First-principles data

With r²SCAN+rVV10, we obtain for Pm-3m ScAl3(100) on C2/m Al2O3(100) a shortest nearest-neighbour distance across the interface of 2.32 Å and a dipole potential step across the interface of 0.56 eV.

Calculations on a film of cubic gallium antimonide (110) on cubic beryllium selenide (110) with r²SCAN+rVV10 yield a work of separation per unit area of 0.17 J/m², a shortest nearest-neighbour distance across the interface of 3.64 Å and a dipole potential step across the interface of 0.05 eV.

Calculations on crystalline Zr3Hf on an amorphous hafnium oxide substrate, with 4.5 O/nm² at the interface with r²SCAN with HSE06 band edges (remark: a learned potential made the glass; doubtful) yield a p-type SBH of 4.386 eV.

With r²SCAN+rVV10 with HSE06 band edges, we obtain for a cubic magnesium aluminate (110)/cubic boron phosphide (110) junction a barrier height for holes going from the film to the substrate of -3.37 eV and a barrier height for electrons going from the substrate to the film of 1.95 eV.

Calculations on cobalt disilicide/silicon(110), with As segregation with r²SCAN with HSE06 band edges (remark: this method failed its lab check) yield an n-type SBH of 0.35 eV and a p-type SBH of 0.77 eV.

Calculations on scandium monosilicide/indium phosphide (001) with r²SCAN with HSE06 band edges (remark: this method failed a lab check: a barrier's change between two contacts on one III–V crystal; this method failed a lab check: a barrier's change between two nitrides or other such compounds on Si or Ge) yield an n-type SBH of 0.20 eV and a p-type SBH of 1.13 eV.

With r²SCAN, we obtain for crystalline Pt3Al on an amorphous hafnium oxide substrate, with 2 O/nm² at the interface (remark: a learned potential made the glass; this method failed its lab check) an effective work function of 5.241 eV.

With r²SCAN+rVV10 with HSE06 band edges, we obtain for iridium(111) deposited on carbon(001) (diamond structure) an n-type SBH of 4.48 eV.

With r²SCAN+rVV10, we obtain for indium(101) deposited on yttrium fluoride (001) (β-YF3 structure) an interfacial distance of 2.47 Å.

With r²SCAN+rVV10 with HSE06 band edges, we obtain for monolayer SnSe on PtTe2 (remark: this method failed a lab check: a barrier's change between two contacts, against spectra) an n-type SBH of 0.941 eV and a p-type SBH of 0.604 eV.

With r²SCAN, we obtain for amorphous SiO2/predominantly crystalline HfO2 with an oxide layer of thorium at 10.9×10¹⁴ cations/cm² (remark: a learned potential made the glass; this method failed its lab check) a V_t shift of -0.515 V, a thickness increment Δt of 4.755 Å and a (E − E_crystalline oxide) per cation of 0.618 eV.

Calculations on P4/nmm WO3(001) on I41/amd TiO2(112) with r²SCAN+rVV10 with HSE06 band edges yield a barrier height for holes going from the film to the substrate of 0.03 eV and a barrier height for electrons going from the substrate to the film of -1.89 eV.

Calculations on an orthorhombic molybdenum trioxide (100)/cubic germanium telluride (100) junction with r²SCAN+rVV10 with HSE06 band edges yield a barrier height for holes going from the film to the substrate of -2.93 eV and a barrier height for electrons going from the substrate to the film of -0.01 eV.

Calculations on a film of hexagonal tungsten mononitride (10-10) on tetragonal AlInAs2(112) [zincblende (110)] with r²SCAN+rVV10 yield a shortest nearest-neighbour distance across the interface of 1.95 Å and a dipole potential step across the interface of 0.58 eV.

With r²SCAN with HSE06 band edges, we obtain for Sc3Si5/AlGaN2(000-1) (remark: this method failed its lab check) an n-type SBH of 2.16 eV and a p-type SBH of 2.02 eV.

Calculations on tungsten carbide/In2AsP(001) with r²SCAN with HSE06 band edges (remark: this method failed a lab check: a barrier's change between two contacts on one III–V crystal; this method failed a lab check: a barrier's change between two nitrides or other such compounds on Si or Ge) yield an n-type SBH of -0.10 eV and a p-type SBH of 0.85 eV.